Task: estimate the ωB97M-V//r²SCAN+rVV10 result for the etch step (*Si)2(*SiH)SiF + HF(g) → (*Si)2SiF2 + *SiH2 (HF breaking the Si-Si dimer bond) on Si(100)-(2×1), with one H on each dimer atom (1.18 nm² cell) (remark: r2SCAN+rVV10 missed its lab check on barriers).
Answer: ΔE‡ relative to the adsorbed state 1.61 eV, energy of the transition state relative to the isolated reactants 1.23 eV and reverse activation barrier, E_a,rev 2.87 eV

Task: estimate the HSE06-D3(BJ)//r²SCAN+rVV10 with a CCSD(T) cluster correction result for the etch step (*O)SiF3 + HF(g) + H2O(g) → *OH + H2O(g) + SiF4(g) (HF breaking the last Si-O back bond, with H2O as the proton's relay; once the site has reacted with 2 HF) on α-cristobalite SiO2(101) with 4.9 F per nm² (1.63 nm² cell) (remark: r2SCAN+rVV10 missed its lab check on barriers; a higher saddle may lie on the way; the saddle covers only a later part of the step).
Answer: intrinsic activation barrier (referenced to the adsorbed reactants) 0.86 eV, E(TS) − E(separated reactants) -0.07 eV and max(E_later − E_earlier) over all pairs of states on the reaction pathway, desorption included 0.86 eV

Task: estimate the RPBE//r²SCAN+rVV10 result for the etch step (*N)2(*NH)Si(OH) + HF(g) → (*N)2SiF(OH)···*NH2 (HF adding across the Si-N back bond (to *NH)) on (0001) face of beta-Si₃N₄ carrying 6.0 OH and 6.0 NH groups per square nanometer (cell area 1.50 nm²) (remark: r2SCAN+rVV10 missed its lab check on barriers; the surface is metastable, as it has a lower form).
Answer: intrinsic activation barrier (referenced to the adsorbed reactants) 1.39 eV, E(TS) − E(separated reactants) 1.12 eV and E_a,rev (from an intermediate) 0.24 eV

Q: What does r²SCAN+rVV10 give for the reaction Cl* + H* → HCl(g) (recombinative desorption) at neighbouring atoms of two dimers in one row (Si-Cl and Ge-H) on otherwise clean pseudomorphic Si₀.₅Ge₀.₅(001)-2×1 on Si (−2.0% in-plane strain) (2.36 nm² supercell) (remark: this method missed its lab check on barriers; one random arrangement of the alloy; the saddle may be that of another motion)?
A: The ΔE‡ is 1.88 eV, the reverse barrier height with respect to the products in their adsorbed state is 0.10 eV and the max(E_j − E_i) over all states i and later states j of the reaction path, including the desorbed state is 2.17 eV.